Computed values

C-doped AlN (P63mc, 2.78% of Al sites substituted, 1.3×10²¹ cm⁻³), periodic array of neutral dopants, at the undoped r2SCAN lattice, site symmetry m, no spin-orbit coupling | r2SCAN meta-GGA (remark: not checked against measurements) | calculated mean energy of the majority-spin C p level in the gap above the valence band edge 2.65 eV | calculated bottom of the majority-spin carbon p level in the gap above the valence band edge 2.57 eV | calculated upper edge of the majority-spin carbon p level in the band gap above the valence-band maximum 2.69 eV | occupation of the in-gap majority-spin C p state 100 % | localisation on C of the majority-spin C p defect level in the gap 49 %